Computed values

| compound | functional | surface energy [J m-2] |
|---|---|---|
| (11-20) WC-type zirconium monosulfide surface | r2SCAN | 1.8 |